| Formula | Space group | Case | Functional | Remark | Result | measured |
|---|---|---|---|---|---|---|
| monoclinic Pb3(PF6)F5 | C2/m | - | DFT-HSE06 | - | calculated band gap 5.76 eV | - |
| tetragonal ferrosoferric oxide | I41/amd | - | r²SCAN+U | - | FM stabilisation energy against the most favourable competing order -102.4 meV per magnetic atom | - |
| stannite Ag2CdGeSe4 | - | - | r²SCAN+rVV10 | - | theoretical density 5.72 g/cc; energy above the convex hull of competing phases 21 meV atom⁻¹; cohesive energy 3.15 eV/atom | - |
| orthorhombic MnPt3O6 | Cmmm | - | r²SCAN+U+rVV10 | - | theoretical density 10.78 g/cc; energy above the convex hull of competing phases -27 meV atom⁻¹ | - |
| Cs2Mn7As4Te2 | Cmm2 | - | r²SCAN+rVV10 | the magnetic order is undecided | magnetization M 0.33 μB/atom | - |
| rhombohedral Li7LaGe2 | R-3m | - | r²SCAN+rVV10 | - | bulk modulus B 28 GPa; G 18 GPa; modulus of elasticity 44 GPa | - |
| tetragonal CrVN2 | P4/mmm | - | DFT-r2SCAN | - | magnetization M 0.32 μB/atom | - |
| marcasite FeS2 | Pnnm | no spin | DFT-r2SCAN | - | formation energy from the elements -0.52 eV/atom | FeS2 (marcasite, Pnnm): formation enthalpy -169.5 kJ/mol, or -0.5856 eV/atom (298 K) |